| Compound | Case | Functional | Remark | Core-level C 1s binding-energy shift (relative to C bonded to 3 H and Al in gaseous AlMe3) [eV] |
|---|---|---|---|---|
| (101) surface of α-cristobalite SiO2 with a single-silanol density of 4.9 nm⁻² | C atom (in C2H6AlO3; bonded to 2 H, O and Al) of the adsorbed product of the step O-AlMe2* + O3 → O-AlMe(CH2-OOOH)* (earlier: AlMe3 monomer binds at O-H and loses Me as CH4), coverage = 0.61/nm2 | PBEsol ΔSCF on r2SCAN+rVV10 geometries | not checked against measurements; the product may have lower forms | 1.21 |